DFT results

When Pb₂CdS₂Se in P-3m1 (at p = 2 GPa) is calculated with HSE12s, the calculated smallest direct gap is 1.214 eV.
We ran DFT (PBEsol) on PbZn₂CdSe₂Te₂ in Cm and found that its transverse wave speed c_T in a polycrystalline solid is 1.283 km/s and its Debye temperature from elastic constants is 143.5 K.
We ran hybrid DFT (HSE06) on InGa3Al4P8 in R3m and found that its E_form is -0.59 eV per atom.
When Rh₆Cu₃SnSi₂ (rhodium copper tin silicide) in Immm is calculated with r²SCAN+SOC, the N(E) within ~0.4 eV of E_F is 0.446 states/eV per atom.
When zinc blende beryllium selenide in F-43m (+2.4% biaxial strain in (111), no Poisson relaxation) is calculated with evGW0@r²SCAN, the calculated energy gap is 4.12 eV. As measured, unstrained BeSe (F-43m) has a band gap of 4.2 eV.
We ran DFT (r2SCAN) on CuAu₅As₂ (copper gold arsenide) in I4/mmm and found that its E_form is 0.40 eV per atom.
We ran hybrid DFT (HSE06) on the Sr-Y-Al compound SrYAl₄ in F-43m (+1% biaxial strain in (110), no Poisson relaxation) and found that its lowest optical-branch frequency at the BZ center (negative for an imaginary mode) is 137.7 cm^-1.
We ran hybrid DFT (HSE06) on ScIrSi₃ (scandium iridium silicide) in I4mm (keeping the YIrSi₃ lattice) (remark: without LO-TO splitting) and found that its top zone-centre optical mode is 435 cm^-1.
We ran hybrid DFT (HSE06) on the Rh-Pt-Al compound RhPtAl₂ in P4/mmm and found that its calculated energy gap is 0.00 eV.
When Zn₅STe₄ in I-4 is calculated with DFT (PBEsol) (remark: doubtful), the total (electronic + ionic) dielectric constant is 11.3.
We ran DFT (LDA) on ZrTiBSe in R3m and found that its E_form is -1.05 eV per atom.
We ran DFT (r2SCAN) on MgCuP in P4/nmm and found that its Debye temperature from elastic constants is 453.4 K.
We ran SCAN+rVV10 on the V-Mn-Al compound VMn₂Al in Fm-3m (remark: doubtful) and found that its E_form is -0.40 eV per atom.
We ran DFT (r2SCAN) on CdZnTe₂ (cadmium zinc telluride) in Cm and found that its maximum zone-centre vibrational frequency of the computational cell is 174.2 cm^-1.
We ran GAM on PtNiSi (platinum nickel silicide) in P4₂/mmc and found that its lowest optical-branch frequency at the BZ center (negative for an imaginary mode) is 123.2 cm^-1.
When TlHCl₂ in R-3m is calculated with PET-MAD-S 1.6 (machine-learned potential) (remark: without LO-TO splitting), the top zone-centre optical mode is 741 cm^-1.
When Pb₃SnSeTe₃ in P4/mmm ((001) biaxial strain, ε = +2%) is calculated with PET-OMat-S (machine-learned potential) (remark: without LO-TO splitting), the top zone-centre optical mode is 121 cm^-1.
When the Mg-Ta-Rh compound MgTaRh₂ in I4/mmm is calculated with RPA@r²SCAN, the E_form is -0.58 eV per atom.
We ran HISS+SOC on Ga₂AlN₂Sb in Cm and found that its N(E) within ~0.2 eV of E_F is 0.160 states/eV per atom.
When TiCu₅Sb (titanium copper antimonide) in P4/mmm is calculated with LAK, the N(E) within ~0.2 eV of E_F is 0.702 states/eV per atom.
We ran r²SCAN+rVV10 on Pd₂Te₂IBr₃ in Pm and found that its volume per atom is 27.5 A^3/atom.
When AuInS₂ (gold indium sulfide) in R-3m is calculated with DFT (PBEsol) (remark: doubtful), the average electronic part of the relative permittivity is 7.839 and the directionally averaged long-wavelength refractive index is 2.800.
When KAgC₂ (potassium silver carbide) in P4/mmm is calculated with r²SCAN+D3(BJ)-ATM, the volume per atom is 23.4 A^3/atom.
We ran DFT (r2SCAN) on In₂Al₃N₅ (indium aluminum nitride) in R3m (+2% biaxial strain in (0001), no Poisson relaxation) and found that its total (electronic + ionic) dielectric constant is 10.4.
We ran HSE06+D3(BJ) on Bi₃SbSe₂Te₄ in R3m (uniaxial strain ∥ [1-100]: -1.5%) and found that its calculated energy gap is 0.64 eV.
We ran mBEEF on Hf₂SnN (hafnium tin nitride) in R-3m and found that its volume per atom is 16.4 A^3/atom.
When the Ca-Au-Zn-Sn compound CaAuZn₂Sn in I4mm is calculated with DFT (PBEsol), the E_form is -0.42 eV per atom.
When silver(I) phosphate in P-3m1 is calculated with rVV10 (remark: without LO-TO splitting), the top zone-centre optical mode is 920 cm^-1.
We ran rVV10 on WMo₃Se₄Te₄ in P3m1 (under +2.25% shear between [1-100] and [11-20]) and found that its lowest optical-branch frequency at the BZ center (negative for an imaginary mode) is 14.79 cm^-1.
When YSc3Ge4 in Cm is calculated with DFT (r2SCAN), the volume per atom is 20.0 A^3/atom.
We ran SCAN+rVV10 on C54 TiSi2 in Fddd (+2.4% uniaxial strain along [001], other dimensions held) and found that its N(E) within ~0.2 eV of E_F is 0.363 states/eV per atom and its uniaxial stress (+ tensile, − compressive) is 9.009 GPa.
When magnesium tin nitride in I-42d (uniaxial strain ∥ [100]: -1%) is calculated with DFT (r2SCAN), the volume per atom is 13.9 A^3/atom.